crystal, functional, remark, distance to the nearest Ir atom (at the easiest hop's saddle) [Å], height above the clean surface's outermost atom (at the easiest hop's saddle) [Å], Bader charge (at the easiest hop's saddle) [e], magnitude of its Hirshfeld spin moment (at the easiest hop's saddle) [μB]
a single Co adatom on Ir(111) with a quarter monolayer of O, r2SCAN+rVV10, functionals disagree on its spin; the added element's arrangement is assumed, 2.41, 0.79, 0.58, 2.26